Simulation summary

According to r2SCAN+rVV10, antipolar o-HfO₂ (Pbca) with 12.5% Al cation substitution compensated by 3.12% vacancies on the O sublattice (clamped to the polar phase's (001) plane at -2% biaxial strain, in its own lowest orientation, one quasi-random Hf28Al4O62 cell) has an average QTAIM atomic charge of Al of 2.60 e, an average QTAIM atomic charge of Hf of 2.72 e and an average QTAIM atomic charge of O of -1.39 e.
According to r2SCAN+rVV10, Al/Ta co-substituted Pca2₁ Hf₀.₅Zr₀.₅O₂ (Al on 6.25% of cation sites, Ta on 6.25% of cation sites) (clamped to the polar phase's (001) plane at 0% biaxial strain, in its own lowest orientation, one quasi-random Hf14Zr14Al2Ta2O64 cell) has an average QTAIM atomic charge of Al of 2.60 e, an average QTAIM atomic charge of Hf of 2.73 e, an average QTAIM atomic charge of Zr of 2.69 e, an average QTAIM atomic charge of Ta of 3.04 e and an average QTAIM atomic charge of O of -1.36 e.
At the r2SCAN+rVV10 level, t-phase ZrO₂ (space group P42/nmc) with 3.12 cation% Al and 3.12 cation% V (stress-free, one quasi-random Zr30AlVO64 cell) shows an average QTAIM atomic charge of Al of 2.58 e, an average QTAIM atomic charge of Zr of 2.70 e, an average QTAIM atomic charge of V of 2.32 e and an average QTAIM atomic charge of O of -1.34 e.
According to r2SCAN+rVV10, layered hexagonal (held flat) Al0.67Sc0.33N with Zn on 8.33% of the cation sites and O on 8.33% of the anion sites (stress-free, one quasi-random Al28Sc16Zn4N44O4 cell) has an average QTAIM atomic charge of Al of 2.51 e, an average QTAIM atomic charge of Sc of 1.90 e, an average QTAIM atomic charge of Zn of 1.14 e, an average QTAIM atomic charge of N of -2.25 e and an average QTAIM atomic charge of O of -1.49 e.
According to r2SCAN+rVV10, magnesium and vanadium co-doped zinc blende AlN, 8.33 at.% Mg and 4.17 at.% V on the cation sublattice (stress-free, one quasi-random Al42Mg4V2N48 cell) has an average QTAIM atomic charge of Al of 2.49 e, an average QTAIM atomic charge of V of 2.00 e, an average QTAIM atomic charge of Mg of 1.69 e and an average QTAIM atomic charge of N of -2.40 e.
According to r2SCAN+rVV10, t-phase ZrO₂ (P42/nmc) doped with 3.12% Al (cation-site basis) and 1.56% Cl (anion-site basis) (stress-free, one quasi-random Zr31AlO63Cl cell) has an average QTAIM atomic charge of Al of 2.57 e, an average QTAIM atomic charge of Zr of 2.69 e, an average QTAIM atomic charge of O of -1.35 e and an average QTAIM atomic charge of Cl of -0.76 e.
According to r2SCAN+rVV10, Y-doped layered hexagonal Al₀.₆₇Sc₀.₃₃N (16.7% of cation sites, layers held flat) (clamped to the wurtzite phase's (0001) plane at +1% biaxial strain, one quasi-random Al24Sc16Y8N48 cell) has an average QTAIM atomic charge of Al of 2.50 e, an average QTAIM atomic charge of Sc of 1.87 e, an average QTAIM atomic charge of Y of 1.94 e and an average QTAIM atomic charge of N of -2.19 e.
According to r2SCAN+rVV10, zinc and tin co-doped zinc blende AlN, 8.33 at.% Zn and 8.33 at.% Sn on the cation sublattice (stress-free, one quasi-random Al40Zn4Sn4N48 cell) has an average QTAIM atomic charge of Al of 2.49 e, an average QTAIM atomic charge of Sn of 2.00 e, an average QTAIM atomic charge of Zn of 1.07 e and an average QTAIM atomic charge of N of -2.33 e.
At the r2SCAN+rVV10 level, (Ca, Zr) co-doped layered hexagonal AlN with 16.7% Ca and 16.7% Zr on the cation sites, layers held flat (clamped to the wurtzite phase's (0001) plane at -1% biaxial strain, one quasi-random Al32Ca8Zr8N48 cell) shows an average QTAIM atomic charge of Al of 2.50 e, an average QTAIM atomic charge of Ca of 1.39 e, an average QTAIM atomic charge of Zr of 2.29 e and an average QTAIM atomic charge of N of -2.28 e.